Calculated properties

formula; case; method; remark; result
aqueous cleavage of the Si-N bond of Si(OPO(OH)2)(OH)2-NHSiH3 (a cluster model of nitride in phosphoric acid) by HF with H3PO4; 1 M pre-complexed etchant, +3 explicit H2O, associative route; ωB97M-V/C-PCM//B3LYP-D4; "this method missed its lab check; ωB97M-V's Si-N barriers are far below those from measured etch rates"; "Gibbs free energy barrier at 25 °C (largest rise from the reactants or any preceding minimum, including off-path minima) 68.2 kJ mol⁻¹; lg(k/s⁻¹) per bond from Eyring theory at 25 °C and c(preassociated etchant) = 1 mol/L 0.8"
aqueous oxidation of the Si-H bond of Si(SiH3)2(OH)-H (a cluster model of silicon) by H2O2 with NH3; 3 extra waters included explicitly, relative to the preassociated etchant at 1 M, multistep oxidation path; r²SCAN-D4/SMD//B3LYP-D4; this method missed its lab check; "activation free energy at 25 °C (largest rise from the reactants or any earlier minimum) 47.5 kJ mol⁻¹; lg(k/s⁻¹) per bond from Eyring theory at 25 °C and c(preassociated etchant) = 1 mol/L 4.5"
aqueous Zn-Se scission with HBr as the etching species (Zn(OH)(H2O)2-SeH cluster for ZnSe); 3 extra explicit H2O, [preassociated etchant] = 1 M, via initial coordination of the entering group to the metal; ωB97M-V/SMD//B3LYP-D4; "this method missed its lab check; the metal has fewer neighbors than in many solids, so may react far more easily than its film; the metal may hold too few waters; ωB97M-V's barriers on metals are below measured ones"; "activation free energy at 25 °C (largest rise from the reactants or any earlier minimum) 48.3 kJ mol⁻¹; lg(k/s⁻¹) per bond from Eyring theory at 25 °C and c(preassociated etchant) = 1 mol/L 4.3"
the aqueous cleavage of the Si-O bond of SiH(CH3)2-OSiH3 (a cluster model of a silylated oxide or low-k film) by HF with H3O⁺; 3 further explicit waters, etchant at 1 mol/L, its parts already together, direct path with no adduct; PBE0-D3(BJ)/SMD//B3LYP-D4; this method missed its lab check; "activation free energy at 25 °C (largest rise from the reactants or any earlier minimum) 74.5 kJ mol⁻¹; lg(k/s⁻¹) per bond from Eyring theory at 25 °C and c(preassociated etchant) = 1 mol/L -0.3"
Si-O bond scission at a Si(OH)-O vertex of a Si4O6 cage with H at all other vertices, by H3PO4 in aqueous solution (SiO2 cluster model); 3 additional explicit water molecules, 1 M etchant, associative mechanism; ωB97M-V/C-PCM//B3LYP-D4; this method missed its lab check; "activation free energy at 25 °C (largest rise from the reactants or any earlier minimum) 60.0 kJ mol⁻¹; log10(k_Eyring/s⁻¹) per bond at 25 °C with 1 mol/L etchant 2.3"
H3O⁺-assisted hydrolysis of the Ge–N bond of GeF3-NH2 (a model cluster for the oxidized germanium nitride surface) in water; 3 additional explicit water molecules, 1 M etchant, associative mechanism; ωB97M-V/C-PCM//B3LYP-D4; this method missed its lab check; "activation free energy at 25 °C (largest rise from the reactants or any earlier minimum) 111.7 kJ mol⁻¹; log10(k_Eyring/s⁻¹) per bond at 25 °C with 1 mol/L etchant -6.8"
breaking of the Si–O bond in the SiO2 model compound Si(OSiH3)(OH)F-OSiH3 by HF combined with HCl under aqueous conditions; 1 M pre-complexed etchant, +3 explicit H2O, associative route; PBE0-D3(BJ)/SMD//B3LYP-D4; this method missed its lab check; "activation free energy at 25 °C (largest rise from the reactants or any earlier minimum) 56.2 kJ mol⁻¹; lg(k/s⁻¹) per bond from Eyring theory at 25 °C and c(preassociated etchant) = 1 mol/L 2.9"
Ge-Ge bond cleavage in GeH(GeH3)2-GeH3 (a cluster model of germanium) by NH2O⁻ in aqueous solution; with 3 extra water molecules treated explicitly, 1 mol L⁻¹ etchant, direct pathway involving no adduct; ωB97M-V/C-PCM//B3LYP-D4; "this method missed its lab check; ωB97M-V's barriers for Ge and SiGe are far above those from measured etch rates"; "activation free energy at 25 °C (largest rise from the reactants or any earlier minimum) 127.6 kJ mol⁻¹; log10(k_Eyring/s⁻¹) per bond at 25 °C with 1 mol/L etchant -9.6"
aqueous Si(SiH3)3–Cl + H3O⁺ acid hydrolysis reaction (Si–Cl cleavage, cluster model of Si following a halogen etch); no further explicit waters, etchant at 1 mol/L, direct path with no adduct; ωB97M-V/SMD//B3LYP-D4; "this method missed its lab check; with so few waters the barrier may be far off"; "activation free energy at 25 °C (largest rise from the reactants or any earlier minimum) 189.9 kJ mol⁻¹; log10(k_Eyring/s⁻¹) per bond at 25 °C with 1 mol/L etchant -20.5; base-10 logarithm of the second-order rate constant per bond in L/(mol·s) from the Eyring equation at 25 °C and infinite dilution -20.5"
aqueous-phase rupture of the Ge–N linkage in GeF3-NHGe(OH)3, a molecular model of surface-oxidised germanium nitride, by H2O2 whose O–O bond stays unbroken; 3 additional explicit H₂O, etchant at 1 mol L⁻¹, alternative pathway (associative) rather than the lowest found; PBE0-D3(BJ)/SMD//B3LYP-D4; "this method missed its lab check; rough, as a constrained structure stands in for a saddle"; activation free energy at 25 °C (largest rise from the reactants or any earlier minimum) 51.9 kJ mol⁻¹
aqueous Hf-O scission with H3PO4 as the etching species (Hf(OH)3-OHf(OH)3 cluster for HfO2); 2 additional explicit H₂O, etchant at 1 mol L⁻¹, path starting with binding of the new group at the metal center; LC-ωPBE-D3(BJ)/SMD//B3LYP-D4; "this method missed its lab check; the metal has fewer neighbors than in many solids, so may react far more easily than its film; the metal may hold too few waters; ωB97M-V's barriers on metals are below measured ones; forms with a further bridge, which can be much lower, were left out"; "activation free energy at 25 °C (largest rise from the reactants or any earlier minimum) 50.5 kJ mol⁻¹; log10(k_Eyring/s⁻¹) per bond at 25 °C with 1 mol/L etchant 3.9"
the aqueous oxidation of the Si-Ge bond of Si(GeH3)(OH)F-GeH3 (a cluster model of SiGe) by HO2⁻; 3 further explicit waters, etchant at 1 mol/L, an alternative to the lowest path found, multistep oxidation; r²SCAN-D4/SMD//B3LYP-D4; "this method missed its lab check; rough, as a constrained structure stands in for a saddle; ωB97M-V's barriers for Ge and SiGe are far above those from measured etch rates"; activation free energy at 25 °C (largest rise from the reactants or any earlier minimum) 42.5 kJ mol⁻¹
aqueous oxidation of the Si-Si bond of SiH(OSiH3)2-SiH3 (a cluster model of silicon's native oxide) by H2SO5; 3 extra explicit water molecules, etchant 1 M with components pre-complexed, non-lowest alternative, multi-step oxidation; PBE0-D3(BJ)/SMD//B3LYP-D4; this method missed its lab check; activation free energy at 25 °C (largest rise from the reactants or any earlier minimum) 93.6 kJ mol⁻¹
aqueous cleavage of the Hf-N bond of Hf(NH2)3-NHHf(NH2)3 (a cluster model of a nitrogen-rich nitride of Hf) by HF2⁻; 3 additional explicit H₂O, etchant at 1 mol L⁻¹, path starting with binding of the new group at the metal center; PBE0-D3(BJ)/SMD//B3LYP-D4; "this method missed its lab check; the metal has fewer neighbors than in many solids, so may react far more easily than its film; the metal may hold too few waters; ωB97M-V's barriers on metals are below measured ones; forms with a further bridge, which can be much lower, were left out"; "activation free energy at 25 °C (largest rise from the reactants or any earlier minimum) 42.1 kJ mol⁻¹; log10(k_Eyring/s⁻¹) per bond at 25 °C with 1 mol/L etchant 5.4"
low-k OSG Si-O scission by HF2⁻(aq) with NH4⁺(aq) (cluster model Si(OSiH3)(CH3)2-OSiH3); 1 M pre-complexed etchant, +3 explicit H2O, associative route; PBE0-D3(BJ)/SMD//B3LYP-D4; this method missed its lab check; "activation free energy at 25 °C (largest rise from the reactants or any earlier minimum) 80.8 kJ mol⁻¹; lg(k/s⁻¹) per bond from Eyring theory at 25 °C and c(preassociated etchant) = 1 mol/L -1.4"
aqueous Si-O scission with H3PO4 as the etching species (Si(OH)3-OSi(OH)3 cluster for SiO2); 1 additional explicit water molecule(s), 1 M etchant, competing associative route other than the lowest path found; ωB97M-V/C-PCM//B3LYP-D4; this method missed its lab check; activation free energy at 25 °C (largest rise from the reactants or any earlier minimum) 84.1 kJ mol⁻¹